The reaction [S]* + HfCp(NMe2)3 → NMe2* + [S]Hf(C5H5)(NMe2)2* (HfCp(NMe2)3 = (cyclopentadienyl)tris(dimethylamido)hafnium) at a full inhibitor layer of benzenethiol (bound by PhSH → C6H5* + S* + ½ H2; 2.0 per nm²) on clean W(110) (surface cell area 1.48 nm², p = 10 Pa) was studied in transition-state theory on r²SCAN+rVV10 (remark: not checked against measurements; from a constrained structure, not a true saddle; the product can fall back, so it assumes a further step that takes 1 s; with estimated vibrations), where its log10 of the net rate per site in s⁻¹, ignoring competing reactions (150 °C) equals -18.6, its log10 of the net rate per site in s⁻¹, ignoring competing reactions (250 °C) equals -17.1 and its log10 of the net rate per site in s⁻¹, ignoring competing reactions (350 °C) equals -17.4.

The reaction N-H* + Hf(OtBu)4 → N-Hf(OtBu)3* + tBuOH (Hf(OtBu)4 = tetrakis(tert-butoxo)hafnium) at a full inhibitor layer of acetic acid (bound by AcOH + NH2* → C2H3O2* + NH3; 4.3 per nm²), less one molecule per cell, on a-Si3N4 with an areal density of 4.3 per nm² for NH2 and 4.3 per nm² for NH (surface cell area 1.16 nm², p = 10 Pa) was studied in transition-state theory on ωB97M-V//r²SCAN+rVV10 (remark: not checked against measurements; crowded by its periodic images; its edge-sharing tetrahedra may be unusually reactive; one patch of a glass that a learned potential made; the slab has a lower form; with estimated vibrations), where its log10 of the net rate per site in s⁻¹, ignoring competing reactions (150 °C) equals -16.2, its log10 of the net rate per site in s⁻¹, ignoring competing reactions (250 °C) equals -14.6 and its log10 of the net rate per site in s⁻¹, ignoring competing reactions (350 °C) equals -13.5.

Within transition-state theory on rev-vdW-DF2//r²SCAN+rVV10, the reaction O-H* + Ru(cymene)(chd) → O-Ru(cymene)(chd·H)* (Ru(cymene)(chd) = (1,3-cyclohexadiene)(p-cymene)ruthenium) at a full inhibitor layer of bis(dimethylamino)dimethylsilane (bound by SiMe2(NMe2)2 + H* → SiC4H12N* + C2H7N; 2.1 per nm²), less one molecule per cell, on amorphous SiO2 with 4.1 OH/nm² (surface cell area 1.45 nm², p = 10 Pa) (remark: not checked against measurements; one patch of a glass that a learned potential made; the product can fall back, so it assumes a further step that takes 1 s; the reference layer relaxed to a lower form; the slab has a lower form; with estimated vibrations) is found to have a log10 of the net rate per site in s⁻¹, ignoring competing reactions (150 °C) of -16.8, a log10 of the net rate per site in s⁻¹, ignoring competing reactions (250 °C) of -16.7 and a log10 of the net rate per site in s⁻¹, ignoring competing reactions (350 °C) of -16.7.

The reaction C4H4N* + H2O → pyrrole + OH* at a full inhibitor layer of pyrrole (bound by pyrrole + OH* → C4H4N* + H2O; 3.3 per nm²) on amorphous HfO2 with 6.7 OH/nm² (surface cell area 1.19 nm², p = 10 Pa) was studied in transition-state theory on optB88-vdW//r²SCAN+rVV10 (remark: r2SCAN+rVV10 missed its lab check on layers' densities and losses; a higher saddle may lie on the way; one patch of a glass that a learned potential made; the loss may only thin the layer), where its log10 of the net rate per site in s⁻¹, ignoring competing reactions (150 °C) equals 4.0, its log10 of the net rate per site in s⁻¹, ignoring competing reactions (250 °C) equals 3.4, its log10 of the net rate per site in s⁻¹, ignoring competing reactions (350 °C) equals 2.9 and its log10 of the net rate per site in s⁻¹, ignoring competing reactions (450 °C) equals 2.5.

Within transition-state theory on optB88-vdW//r²SCAN+rVV10, the reaction Ru(tmm)(CO)3 → C7H5O3Ru* + H* (by C-H scission; Ru(tmm)(CO)3 = tricarbonyl(trimethylenemethane)ruthenium) at a full inhibitor layer of butylamine (bound by BuNH2 → C4H10N* + ½ H2; 2.5 per nm²) on clean Ru(0001) (surface cell area 1.57 nm², p = 10 Pa) (remark: not checked against measurements; assumes that the H is carried off; the inhibitors move aside, over an unknown barrier; with estimated vibrations) is found to have a log10 of the net rate per site in s⁻¹, ignoring competing reactions (150 °C) of 0.4, a log10 of the net rate per site in s⁻¹, ignoring competing reactions (250 °C) of 0.1 and a log10 of the net rate per site in s⁻¹, ignoring competing reactions (350 °C) of -0.1.

Within transition-state theory on optB88-vdW//r²SCAN+rVV10, the reaction O-H* + AlMe2(OiPr) → O-AlMe2* + iPrOH (AlMe2(OiPr) = isopropoxodimethylaluminium) at a full inhibitor layer of acetylacetone (enol) (bound by Hacac + OH* → C5H7O2* + H2O; 3.6 per nm²) on amorphous Al2O3 with 7.2 OH per nm² (1.11 nm² cell, gas at 10 Pa) (remark: not checked against measurements; one patch of a glass that a learned potential made; the slab has a lower form; with estimated vibrations) is found to have a log10 of the net rate per site in s⁻¹, ignoring competing reactions (150 °C) of -12.6, a log10 of the net rate per site in s⁻¹, ignoring competing reactions (250 °C) of -8.3 and a log10 of the net rate per site in s⁻¹, ignoring competing reactions (350 °C) of -7.3.